Within r²SCAN, Pd<sub>2</sub>CuAu<sub>2</sub> (C2/m) is found to have a formation energy of -0.09 eV per atom. Within r2SCAN+rVV10, PdSiTe<sub>3</sub> (C2/m) is found to have a formation energy of -0.18 eV per atom. tetragonal YNiCuGa2 (#119) was studied in r²SCAN, where its formation energy equals -0.52 eV per atom. ScZrPd<sub>2</sub> (P4/mmm) was studied in r²SCAN, where its formation energy equals -0.74 eV per atom. Within r2SCAN+rVV10, C<sub>2</sub>H<sub>5</sub>Cl<sub>3</sub>O (Pca2<sub>1</sub>) is found to have a formation energy of -0.43 eV per atom. SrMgGe<sub>2</sub> (Pnma) was studied in r²SCAN, where its formation energy equals -0.50 eV per atom. Within r²SCAN, RbAu (Pm-3m) is found to have a formation energy of -0.30 eV per atom. Within r²SCAN, RuSeS (Fdd2) is found to have a formation energy of -0.55 eV per atom. monoclinic Rb4UBr7 (#12) was studied in r2SCAN+U, where its formation energy equals -1.87 eV per atom. Within r2SCAN+rVV10, ordered K<sub>0.5</sub>Li<sub>0.5</sub>InBr<sub>4</sub> (I-4m2) is found to have a formation energy of -1.19 eV per atom. Within r2SCAN+rVV10, SrHfBi2 (R-3m) is found to have a formation energy of -0.67 eV per atom. Within r²SCAN, V<sub>6</sub>IrPt (Pm-3) is found to have a formation energy of -0.52 eV per atom.